Computed values

crystal  method  relative energy (rocksalt phase = 0) [meV/atom]
CsCl-type SrO  DFT-PBEsol  371.7